When a surface Hf atom (bonded to 6 O, and to O of the adsorbate; 1.6 Å below the adsorbate-free surface's top heavy atom; one of 2 alike) beside the adsorbed product of the step O-H* + Hf(OMe)4 → O-Hf(OMe)3* + MeOH on hydroxylated monoclinic HfO2(-111), with 2.3 terminal OH and 2.3 bridging OH per nm² (coverage 0.76 per nm²) is calculated with r²SCAN ΔSCF on r²SCAN+rVV10 geometries (remark: its lab check passed, but had no case like this; its calibration, in a metal, may not carry over; the product may have lower forms; less sure for a transition metal in a compound), the E_B(Hf 4f7/2) (adsorbate-free surface E_vac = 0, calibrated to one experimental line) is 21.49 eV.
When B substituting for Si at the coincidence interface of C54 TiSi2(001) with two sheets of graphene (substituting for Si 2.4 Å from the interface plane, one solute atom per 0.59 nm², matched at 1:4 surface cells, rotated by 0.1°, graphene strained by -2.8% and -3.4%, with a the shortest axis and c the longest) is calculated with r²SCAN+rVV10 (remark: not checked against measurements; an idealized interface, with no sites tried inside the graphene; the solute relaxes over 1 Å off that site), the ΔE_seg from a substitutional site in bulk TiSi2 (negative = attractive) is -0.94 eV.
We ran ωB97M-V//ωB97X-D3(BJ) on gaseous SiF(NMe2)2 (name: bis(dimethylamido)fluorosilicon) and found that its Si(3p) character of the hole left by vertical ionisation is 35 %, its Si(3s) character of the hole left by vertical ionisation is 22 %, its N(2p) character of the hole left by vertical ionisation is 22 %, its F(2p) character of the hole left by vertical ionisation is 5 %, its C(2p) character of the hole left by vertical ionisation is 4 % and its H(1s) character of the hole left by vertical ionisation is 4 %.
We ran HSE06-D3//r²SCAN+rVV10 on bis(N,N'-diisopropylacetamidinato)magnesium adsorbed on hydroxylated α-Al2O3(0001), with 15.3 bridging OH per nm² (coverage 0.73 per nm², intact) (remark: not checked against measurements) and found that its E_ads (negative for stable adsorption) is -1.79 eV.
We ran ωB97M-V without VV10//ωB97X-D3(BJ) on gaseous SnCl3(O2CH) (name: trichloro(formato)tin) and found that its permanent dipole moment is 2.74 D.
When the aqueous cleavage of the Sn-O bond of Sn(OH)3-OGa(OH)2(H2O) (a cluster model of an oxide of In, Ga, Zn or Sn, such as IGZO or ITO) by HF with H3O⁺ (3 further explicit waters, etchant at 1 mol/L, its parts already together, a path on which the metal first binds the new group) is calculated with ωB97M-V/SMD//B3LYP-D4 (remark: this method missed its lab check; the change with temperature is unreliable; the metal has fewer neighbors than in many solids, so may react far more easily than its film; the metal may hold too few waters; ωB97M-V's barriers on metals are below measured ones; forms with a further bridge, which can be much lower, were left out), the Δ‡G at 80 °C (greatest increase from the reactants or any preceding local minimum) is 59.3 kJ mol⁻¹ and the base-10 logarithm of the per-bond Eyring rate in s⁻¹ at 80 °C and a pre-associated etchant concentration of 1 mol L⁻¹ is 4.1.
We ran r²SCAN+rVV10 on the short-circuited Pt/PbTiO3/Pt heterostructure (tetragonal P4mm film, all layers (001)-oriented) (17 cation planes thick, ending in TiO2, fcc Pt strained to fit the film, abrupt single-domain model, with Sn in place of all the outermost cations at its top interface, polarized away from the top interface) (remark: the same calculation in HSE06 missed its lab check) and found that its Schottky barrier for electrons Φ_Bn (P away from the contact) is 0.72 eV, its electron Schottky barrier height with polarization pointing toward the interface is 0.54 eV, its hole SBH at the interface on the tail side of the polarization vector is 1.33 eV and its φ_Bp at the interface where P points from the film into the electrode is 1.50 eV.
When AlHI adsorbed on Al/Sc-terminated Al3Sc(111) is calculated with rev-vdW-DF2, the sum of net atomic Bader charges over the adsorbate is -0.38 e, the ΔWF on adsorption, 1.16 nm² per adsorbate is 0.36 eV and the upper end of the adsorbate's harmonic vibrational spectrum is 1462 cm^-1.
When gaseous TaCl4(dmp) (name: tetrachloro(3-dimethylaminopropyl)tantalum) is calculated with ωB97X-D3(BJ), the Hirshfeld charge of the tantalum atom is 0.58 e, the lowest Cl Hirshfeld atomic charge is -0.19 e, the most positive stockholder (Hirshfeld) charge of any Cl atom is -0.13 e and the Hirshfeld charge on the 3-dimethylaminopropyl ligand is 0.07 e.
When Hf substituting for Pb in Pb2ZrTiO6 [R3m] (on the 3a site with 9 O neighbours at a mean 2.77 Å) is calculated with r2SCAN meta-GGA, the net atomic charge of Hf from Bader analysis, defect charge state +2 is 2.67 e.
We ran RPBE on rescaled r²SCAN geometries on brittle cleavage parallel to the (110) crystallographic plane of RuAl [Pm-3m] (cut between atomic planes 2.11 Å apart, with Ru and Al outermost on both sides) (remark: not checked against measurements; may be of another magnetic state) and found that its work of cleavage into two relaxed (1×1) surfaces is 4.13 J/m^2, its unrelaxed work of separation (both surfaces combined) is 4.13 J/m^2 and its maximum traction under rigid separation (estimated at the r2SCAN peak-traction opening) is 30.1 GPa.
When Be and Ge co-doped wurtzite AlN (4.17% and 4.17% of cation sites, respectively) (stress-free, one quasi-random Al44Be2Ge2N48 cell) is calculated with r2SCAN meta-GGA, the ε_11^S (static, ⊥ c) is 8.00 and the κ_33 (static, fixed strain) is 9.39.